Computed values

According to r2SCAN+rVV10, the reaction AlCl3(g) → AlCl2* + Cl* (dissociative adsorption) at the two atoms of one dimer (bare Si and bare Si) on otherwise passivated Si(001)-(2×1):H surface (2.36 nm² cell) (remark: the saddle may be that of another motion; so low a frequency is only rough) has a lower bound for the imaginary frequency ν‡ at the saddle point of 32 cm⁻¹.